First-principles data

Task: estimate the r²SCAN+rVV10 result for a single Mo adatom on the Cu_0.75In_0.25 top layer of Cu(100) (remark: the adatom is metastable, as it's lower once it enters or rearranges the surface; the adatom is partly embedded, or the surface buckles under it; functionals disagree on its spin; the added element's arrangement is assumed).
Answer: ΔE$_{ex}$ (exchange with a surface atom) -0.515 eV